Simulation summary

According to DFT (r2SCAN), PdIn₆ [P4/mmm, No. 123] has a mean Bader charge (Pd) of -0.81 e and a mean Bader charge (In) of 0.14 e.
According to r2SCAN+U+rVV10 shifted to the HSE06 gap, Na₂MnI₂Cl₂ [C2/m, No. 12] has an onset of direct absorption at 1 per μm of 4.78 eV, a calculated onset above band gap of 0.29 eV, an onset of direct absorption at 10 per μm of 5.04 eV, a direct absorption at 589 nm of 0.00 per μm and an efficiency of an ideal solar cell 0.5 μm thick by direct absorption of 0.0 %.
According to DFT (r2SCAN), Ba₂MgTaO₆ [Fm3̄m, No. 225] has a formation energy of -3.02 eV per atom.
According to DFT (r2SCAN), Mg3Ir2Al7 [C2/c] has a resistivity times mean free path along worst axis of 33.6 ×10⁻¹⁶ Ω m².
At the r2SCAN+U level, NaPuWO4(SeO4) [I-4] shows a calculated band gap of 1.39 eV.
At the DFT (r2SCAN) level, FeRhAl₂ [P4/mmm, No. 123] shows a mean Bader charge (Fe) of -1.19 e, a mean Bader charge (Rh) of -2.47 e and a mean Bader charge (Al) of 1.83 e.
According to r2SCAN+rVV10, RbLiPuBr₅ [C2/c, No. 15] has a nearest neighbours (Li–Br) of 2.50 Å, a nearest neighbours (Pu–Br) of 2.86 Å and a nearest neighbours (Rb–Br) of 3.35 Å.
According to DFT (r2SCAN), Ti₂MnB₂ [P4/mbm, No. 127] has a reflectance (450 nm) of 58 %, a reflectance (550 nm) of 55 %, a reflectance (633 nm) of 53 % and a reflectance (650 nm) of 53 %.
According to r2SCAN+rVV10, AgInAs2Se6 [P-31c] has a formation energy of -0.20 eV per atom.
At the DFT (r2SCAN) level, Ca₂Pd₅Sn [I4mm, No. 107] shows a unscreened plasma energy of free electrons of 2.48 eV, a least unscreened plasma energy over polarisations of 1.65 eV, a lowest plasmon of 11.08 eV, a plasmonic quality −ε1/ε2 at 633 nm of 0.44, a sunlight absorbed by an opaque piece of 42 % and a daylight through a 10 nm film of 31 %.
According to DFT (r2SCAN), Sr2Pd3Zn4Al [P-4m2] has a states at the Fermi level of 0.41 per eV per atom.
At the DFT (r2SCAN) level, Sr₂AuAl₃ [Fmmm, No. 69] shows a states at the Fermi level per eV per atom of its element (Sr 4d) of 0.46, a states at the Fermi level per eV per atom of its element (Au 5d) of 0.089 and a states at the Fermi level per eV per atom of its element (Al 3p) of 0.65.
At the DFT (r2SCAN) level, Ag₄SeF [P2₁/m, No. 11] shows a permittivity at 633 nm (ε1) of 5.7 and a permittivity at 633 nm (ε2) of 8.1.
According to r2SCAN+rVV10, C3H6P2O3 [Pmn21] has an electron effective mass of 2.60 electron masses.
According to DFT (r2SCAN), Hf6ZnGa2 [P-62m] has a reflectance (450 nm) of 48 %, a reflectance (550 nm) of 56 %, a reflectance (633 nm) of 58 % and a reflectance (650 nm) of 58 %.
According to r2SCAN+rVV10, NbCl₅ [P2₁/c, No. 14] has a mean Bader basin volume (Nb) of 10.9 Å³ and a mean Bader basin volume (Cl) of 29.2 Å³.
At the r2SCAN+U shifted to the HSE06 gap level, HgMn₃O₇ [R3̄, No. 148] shows an onset of direct absorption at 1 per μm of 3.07 eV, a calculated onset above band gap of 0.15 eV, an onset of direct absorption at 10 per μm of 3.70 eV, a direct absorption at 589 nm of 0.00 per μm and an efficiency of an ideal solar cell 0.5 μm thick by direct absorption of 4.2 %.
At the r2SCAN+rVV10 level, YAgTe₂ [P2₁/c, No. 14] shows an energy above hull of 56 meV/atom, a cohesive energy of 4.16 eV/atom, a density of 6.07 g/cm³ and a formation energy with spin-orbit coupling of -1.019 eV/atom. In the lab, YAgTe2 (trigonal, CuScS2 type, P3m1) shows a density of 6.6 g/cm³ (X-ray).
At the r2SCAN+rVV10 level, Ba₅Ga₂Se₈ [Cmce, No. 64] shows a bulk modulus of 37 GPa.
At the DFT (r2SCAN) level, Li2MgZnCl6 [R3] shows an electron effective mass of 0.64 electron masses.
At the DFT (r2SCAN) level, Mg₃Cu₅ [P4/mmm, No. 123] shows a reflectance (450 nm) of 70 %, a reflectance (550 nm) of 60 %, a reflectance (633 nm) of 79 % and a reflectance (650 nm) of 82 %.
According to DFT (r2SCAN), YCoGa6 [P4/mmm] has a reflectance (450 nm) of 55 %, a reflectance (550 nm) of 57 %, a reflectance (633 nm) of 58 % and a reflectance (650 nm) of 58 %.
According to r2SCAN+rVV10, In₂TiTa₂Se₆ [C2/m, No. 12] has a mean Bader charge (In) of 0.51 e, a mean Bader charge (Ti) of 1.62 e, a mean Bader charge (Ta) of 1.57 e and a mean Bader charge (Se) of -0.96 e.
At the DFT (r2SCAN) level, CaMg₉Au₃ [C2/m, No. 12] shows a permittivity at 633 nm (ε1) of -17 and a permittivity at 633 nm (ε2) of 13.
According to DFT (r2SCAN), Ru2AlP [P4/mmm] has a states at the Fermi level of 0.16 per eV per atom.
At the DFT (r2SCAN) level, Ba₂IrCuGa₆ [R3̄m, No. 166] shows an interband ε2 (3 eV) of 13 and an interband ε2 (5 eV) of 5.8.
According to DFT (r2SCAN), BaAu2Al [Pnma] has a quadrupole coupling size (Al) of 4.21 MHz and a highest NQR line (Al) of 1.17 MHz.
At the r2SCAN+rVV10 level, Ca₂(O₂)Br₂ [C2/m, No. 12] shows a hole density of states mass of 2.9 m_e, an effective density of valence states at 300 K of 1.3e+20 per cm³ and a distance to the next valence band of 0.02 eV.
At the DFT (r2SCAN) level, MoN₂ [P6₃/mmc, No. 194] shows an electrons per atom (filled shells, Mo 4d) of 4.3, a band centre from the valence band top (filled shells, Mo 4d) of -3.53 eV, an electrons per atom (filled shells, N 2p) of 3.5 and a band centre from the valence band top (filled shells, N 2p) of -5.64 eV.
At the hybrid DFT (HSE06) level, Ca₃MnBr₈ [R3̄m, No. 166] shows a calculated least direct gap of 4.76 eV.
According to r2SCAN+U, LiV₂O₂(BO₃) [P2₁/c, No. 14] has a nearest neighbours (B–O) of 1.33 Å, a nearest neighbours (V–O) of 1.90 Å and a nearest neighbours (Li–O) of 2.09 Å.
At the DFT (r2SCAN) level, Ca₂Zn₃Ga₂ [C2/m, No. 12] shows a resistivity times mean free path along worst axis of 22.4 ×10⁻¹⁶ Ω m².